* abstraction Al(C2H5)3(g) + OH(g) → Al(C2H4)(C2H5)2(g) + H2O(g): ωB97X-D3(BJ) first reactant's reacting C–H bond length 1.10 Å, Mayer bond index for the C-H bond that reacts in the first reactant 0.96, q(Al) (Hirshfeld, reactant 1) 0.57 e, Hirshfeld charge q(C) at the first reactant's reaction site -0.12 e
* gas-phase dissociative ionization e⁻ + Me2S2 → CH3SS⁺ + CH3 + 2 e⁻, parent molecule: dimethyl disulfide: PBE0-D3(BJ)//ωB97X-D3(BJ) (remark: not checked against measurements) Eth (thermochemical, 0 K) 11.14 eV
* reaction Ni(iPr-dad)2* → Ni(iPr-dad)* + iPr-dad* on Ni-terminated δ-Ni2Si(100) (axes b < a < c), iPr-dad: 1,4-diisopropyl-1,4-diazabutadiene: rev-vdW-DF2 (remark: this method missed its lab check) activation energy from the adsorbed reactant 1.00 eV, TS energy vs. gas-phase reactant -1.18 eV
* reaction [WO2F(OH)(H2O)2] + HF ⇌ [WO2F2(H2O)2] + H2O in aqueous solution: PBE0-D3(BJ)/SMD//B3LYP-D4 with 12 explicit outer waters (remark: not checked against measurements, and ωB97M-V/SMD's mean absolute error on binding constants is 1.8 log units) logarithmic equilibrium constant log K at 25 °C 3.7